DFT results

With HSE06, we obtain for boron [P4₂/nnm] a theoretical bandgap of 0.00 eV. In experiments on B (phase not stated), the band gap is 1.6 eV.

With r2SCAN, we obtain for Ru₅MnSc₆ [Immm] a number of 3d electrons per scandium atom in filled states of 1.8, a scandium 3d band centre (filled states only, Fermi level at zero) of -1.85 eV, a number of 3d electrons per manganese atom in filled states of 5.5, a manganese 3d band centre (filled states only, Fermi level at zero) of -3.26 eV, a number of 4d electrons per ruthenium atom in filled states of 7.6 and a ruthenium 4d band centre (filled states only, Fermi level at zero) of -1.78 eV.